Calculated properties

(110)-oriented ordered In0.5Al0.5As0.5Sb0.5 surface (space group No. 31), thickness t = 11.2 Å by N12-SX → calculated bandgap energy 1.66 eV
Ti3Fe8Pt (space group P3m1) by SOGGA (remark: doubtful) → density of states within about 0.4 eV of the Fermi energy 1.142 states/eV per atom, spin polarization near the Fermi level -17.33 %, largest local spin magnetic moment μ_spin 2.047 Bohr magnetons
YSc4Pd5 (space group P4/mmm), (110) surface, 4.7 Å film by HSE06 → calculated bandgap energy 0.00 eV
Y3ZrAs4 (space group Cmmm), Ge substituting for As (next to 4 Y and 2 Zr), 1 in 16 by r²SCAN → density of states within about 0.4 eV of the Fermi energy 0.215 states/eV per atom
(10-10)-oriented Ga5Sr surface (space group No. 191), thickness t = 11.8 Å by optPBE-vdW (remark: doubtful) → density of states within about 0.2 eV of the Fermi energy 0.547 states/eV per atom
ordered Zr0.5Ti0.5PtSi (space group No. 115), Ga replacing Si (GaSi) (site 2 of 2), 1 in every 8 substituted by PET-OMat-S (machine-learned potential) → substitution energy 0.16 eV
rock salt NbC (space group No. 225) by r2SCAN+rVV10 → density of states within about 0.4 eV of the Fermi energy 0.366 states/eV per atom
ordered Cs0.5Rb0.5YSe2 (space group No. 187), neutral vacant Y site (VY), 32-atom host supercell, chemical potentials taken from the elemental phases by LDA (remark: doubtful: it includes the strain energy of another functional's geometry) → defect formation energy 8.69 eV
Co2CuAs2O8 (space group No. 2) by r2SCAN+rVV10 → magnetic moment 0.54 Bohr magnetons per atom
AgTeF6 (space group No. 225) by GGA-PBEsol → formation enthalpy -1.78 eV per atom
BaCaPt (space group P4/nmm), (100) surface, 11.8 Å film by HSE06 → work function 2.62 eV
Pd3Zn2O8 (space group C2/m) by r2SCAN+rVV10 → formation enthalpy -0.87 eV per atom
Sb3AsS6 (space group No. 26), 2D sheet, 1L by rVV10 (remark: doubtful) → ionization energy 5.76 eV
Sr2TeH2 (space group I4/mmm), (100) surface, 10.3 Å film by r²SCAN → work function 2.92 eV
Mg3Y3IrPt2 (space group P-62m), (10-10) surface, 6.3 Å film by GGA-PBEsol (remark: doubtful) → density of states within about 0.2 eV of the Fermi energy 0.669 states/eV per atom
Al5Co2Ta (space group No. 10) by HISS → cell volume per atom 13.8 Å^3/atom
CaNa2Br4 (space group No. 12) by PET-OMat-S (machine-learned potential) → formation enthalpy -1.88 eV per atom
RhIrBaP2 (space group No. 119) by r²SCAN → density of states within about 0.4 eV of the Fermi energy 0.527 states/eV per atom
FeLa2LiO6 (space group No. 148), neutral Li interstitial (Li_{i}), cell size N_atoms = 40 by r2SCANh (remark: not the ground state) → calculated ε(lowest unoccupied) − ε(highest occupied) 1.164 eV, net spin magnetic moment per cell 11 Bohr magnetons, largest local spin magnetic moment μ_spin 2.705 Bohr magnetons
ordered Cd0.5Hg0.5S, (100)-oriented slab, approximately 10 Å thick, {110} in cubic notation, with selenium replacing the outermost sulfur by TASK → calculated bandgap energy 1.75 eV
Ga4Mg2Ca3 (space group No. 12), neutral H at an interstitial site (H_{i}), 27-atom host supercell, chemical potentials taken from the elemental phases by GGA-PBEsol → defect formation energy -0.38 eV
VB3 (space group C2/m), C substituting for B (4-fold site), 1 in 18 by r2SCAN+D3(BJ)-ATM → density of states within about 0.4 eV of the Fermi energy 0.149 states/eV per atom
AlSCl (space group No. 156), 2D sheet, 3-layer-thick film by SG4 → calculated bandgap energy 0.70 eV
W2InLiO8 (space group No. 15), Cl replacing O (ClO) (site 4 of 4), 1 in every 32 substituted by r²SCAN → net spin magnetic moment per cell 1 Bohr magnetons, largest local spin magnetic moment μ_spin 0.359 Bohr magnetons
SnPd2Ti (space group No. 139) by r2SCAN+D3(BJ)-ATM → density of states within about 0.2 eV of the Fermi energy 0.495 states/eV per atom, mean Fermi velocity ⟨vF⟩ 3.172 10⁵ m/s
AlInS2Se (space group No. 36), 2D sheet, 1L by SCAN+rVV10 → electron affinity 4.46 eV
In2CoSc3 (space group No. 123) by MACE-MPA-0 (machine-learned potential) (remark: without LO-TO splitting) → maximum zone-center phonon frequency (no LO-TO splitting) 232 1/cm
RuNi2Cu (space group R3m), (11-20) surface, 6.4 Å film by GAM → calculated bandgap energy 0.00 eV
Na2RbH3 (space group No. 71) by r²SCAN → CBM effective mass 0.68 mₑ
W3Mo5 (space group P4mm), Nb substituting for Mo (site 2 of 4), 1 in 20 by SevenNet-0 (machine-learned potential) → substitution energy -0.55 eV
(010)-oriented Sc2S3 surface (space group No. 70), thickness t = 10.3 Å by HISS → calculated direct gap Eg,dir 2.648 eV [observed: bulk Sc2S3 (Fddd): band gap = 2.8 eV]
Pt5RuTi2 (space group No. 55), neutral vacant Pt site (VPt) (site 3 of 3), cell size N_atoms = 32 by GGA-PBEsol → density of states within about 0.4 eV of the Fermi energy 0.544 states/eV per atom